Simulation summary

crystal & space group & theory & remark & mixing enthalpy with respect to Fd$\bar{3}$m ZnAl$_{2}$O$_{4}$ and Fd$\bar{3}$m MgAl$_{2}$O$_{4}$ [meV atom⁻¹] \\
\hline
MgZnAl4O8 & F-43m & DFT (r2SCAN) & doubtful: it includes the strain energy of another functional's geometry & -1.500 \\